Simulation summary

[r2SCAN meta-GGA] sinoite (disilicon dinitride oxide): Fröhlich α for holes = 2.8, Fröhlich coupling constant αe = 1.1
[r2SCAN meta-GGA] Sn3GeTe4 [R3m, rhombohedral]: Fröhlich α for holes = 0.17, Fröhlich coupling constant αe = 0.27
[r2SCAN meta-GGA] Zn4SeS3 [P-43m]: Fröhlich α for holes = 0.99, Fröhlich coupling constant αe = 0.50
[r2SCAN meta-GGA] CaY2O4 [Fd-3m, cubic]: Fröhlich α for holes = 4.3, Fröhlich coupling constant αe = 2.5